Simulation summary

| Compound | System | Functional | Magnitude of the imaginary frequency [cm-1] | Pt-H distance (additional bond between the two reactants) [Å] | Pt-H Mayer bond order (additional bond between the two reactants) | Total Hirshfeld charge on the first reactant's atoms [e] |
|---|---|---|---|---|---|---|
| transition state of the gas-phase protolysis Pt(MeCp)(CH3)2F + HF → Pt(MeCp)(CH3)F2 + CH4 | on the singlet surface | ωB97X-D3(BJ) | 638 | 1.82 | 0.16 | 0.26 |